DFT results

## Cu2AgZn (space group Pm, #6)
DFT-PBEsol results
DOS within ~0.2 eV of EF: 0.259 states/eV per atom
G_Hill: 41.75 GPa
Young's modulus (Voigt–Reuss–Hill average): 113.7 GPa
isotropically averaged Drude plasma energy: 7.821 eV
ρ × λ (directional average): 9.213 10⁻¹⁶ Ω m²
Poisson's ratio from the Hill-averaged bulk and shear moduli: 0.362

## BFCl2 (space group Cmcm, #63)
PET-OMat-S+D3(BJ) (machine-learned potential) results
mean atomic volume: 23.0 A^3/atom

## KGaSiS4 (space group I-4, #82)
DFT (r2SCAN) results
volumetric mass density: 2.521 g/cc
⟨dNN⟩: 2.294 Å
a: 6.518 Å
c lattice constant: 8.222 Å
mean distance between the silicon site and the 4 closest atoms: 2.136 Å

## chalcopyrite CuBSe2, -1.5% uniaxial deformation along [110]
DFT (r2SCAN) results
mean atomic volume: 16.8 A^3/atom

## TaIr5 (space group Cmmm, #65), (001)-plane biaxial strain: +1.5%, cell clamped out of plane
mBEEF results
DOS within ~0.2 eV of EF: 0.594 states/eV per atom
E(ε) − E(0): 16.48 meV/atom
⟨σ∥⟩ (tension positive): 12.16 GPa

## MnCo2Ga3 (space group P4/mmm, #123), (110) biaxial strain, ε = -1.2%
DFT-PBEsol results
lowest zone-center optical phonon frequency (negative if imaginary): 113.7 cm-1

## CuGaSeTe (space group I212121, #24), (100) biaxial strain, ε = +2.4%
DFT-PBEsol results
remark: without LO-TO splitting
highest Γ-point phonon frequency: 216 cm-1

## BaTa2F6 (space group P-31m, #162), lattice fixed to that of BaV2F6
DFT (r2SCAN) results
⟨dNN⟩: 2.292 Å
mean distance between the tantalum site and the 6 closest atoms: 2.240 Å

## Ga2Al2PSb3 (space group P3m1)
DFT-PBEsol results
remark: doubtful
κph ∥ c at room temperature: 10.96 W/m-K

## AlPbP (space group P3m1, #156)
PET-OMat-S (machine-learned potential) results
stiffness matrix element C11: 85.78 GPa
stiffness matrix element C12: 35.12 GPa
stiffness matrix element C13: 34.47 GPa
stiffness matrix element C33: 85.26 GPa
stiffness matrix element C44: -3.04 GPa

## Co2Ni3Ag (space group P4/mmm, #123)
DFT (LDA) results
DOS within ~0.2 eV of EF: 1.068 states/eV per atom
spin polarization near the Fermi level: -72.58 %
maximum site-projected spin moment: 1.795 μ_B

## Pd5Al7 (space group I4mm, #107)
vdW-DF results
DOS within ~0.4 eV of EF: 0.336 states/eV per atom

## Bi2O2Te (space group I4/mmm)
DFT-PBEsol results
lowest zone-center optical phonon frequency (negative if imaginary): 53.67 cm-1

## CoNiCuSn (space group Pmmm, #47)
DFT-PBEsol results
DOS within ~0.4 eV of EF: 0.871 states/eV per atom
highest zone-center phonon frequency of the computed cell: 276.1 cm-1
enthalpy of mixing ΔH_mix from the P4/mmm end members Ni2CuSn and Co2CuSn: -14.61 meV/atom

## BiSb3STe5 (space group Pm)
MACE-MPA-0+D3(BJ) (machine-learned potential) results
formation enthalpy: -0.20 eV atom⁻¹

## Na2InAlSe4 (space group I-4)
hybrid DFT (HSE06) results
formation enthalpy: -1.07 eV atom⁻¹